Ru2BaSb2 in Fmmm; HSE06; N(E) within ~0.4 eV of EF 0.283 states/eV per atom
Mn2CuSe4 in I41/amd, Mn-site Co, 1-in-8 replacement; r2SCAN; N(E) within ~0.4 eV of EF 0.371 states/eV per atom; spin polarization P close to the Fermi level 83.57 %; total spin magnetic moment of the cell 24.05 Bohr magnetons; largest local spin magnetic moment μ_spin 3.884 Bohr magnetons
Ni4SrO8 in R-3m, Ni-site N (site 1 of 2), 25% N-doped; optB88-vdW; N(E) within ~0.4 eV of EF 0.398 states/eV per atom; spin polarization P close to the Fermi level 34.62 %; total spin magnetic moment of the cell 3.006 Bohr magnetons; largest local spin magnetic moment μ_spin 1.600 Bohr magnetons
ZnNa2SiSe4(100) slab in I-4, 6.7 Å thick film; r2SCAN; VBM depth below vacuum 5.86 eV
GeSb2S4 in R3m, neutral S vacancy (site 1 of 4), 28 atoms per supercell; vdW-DF-cx (remark: doubtful: the cell, or its vacuum, may be too small for this result); calculated energy of the lowest unoccupied state relative to the highest occupied state 0.101 eV
SnNbS2Se2 in P-3m1, neutral S antisite on the Se site, 24 atoms per supercell; rVV10; N(E) within ~0.4 eV of EF 0.357 states/eV per atom
TiNb3CN3 in R3m; mTASK; N(E) within ~0.2 eV of EF 0.337 states/eV per atom
Ni8Y3Ca in Cm, Ni-site Zn (site 3 of 4), 1-in-24 replacement; SCAN+rVV10; N(E) within ~0.4 eV of EF 0.698 states/eV per atom
Sn3InAu2 in P-6m2, Au-site Hg (next to 1 Au, 1 In and 6 Sn), 1-in-12 replacement; HSE06; N(E) within ~0.4 eV of EF 0.392 states/eV per atom
ZnInF5 in C2/c; HISS; calculated largest energy gap near the Fermi level 6.677 eV; calculated energy of the lowest unoccupied state relative to the highest occupied state 6.677 eV
SnPd12Sc3 in P4/mmm, neutral Pd vacancy (site 2 of 5), 32 atoms per supercell; r2SCAN; mean outward displacement of first-shell atoms from the defect site -0.041 Å; maximum displacement of a host atom from its unrelaxed position 0.070 Å
CuMo7N8 in Aem2, middle pair; HSE06 (remark: doubtful: the cells may differ in a second way, such as a distortion that only some of them made, so their differences needn't come from the stated change); N(E) within ~0.4 eV of EF 0.227 states/eV per atom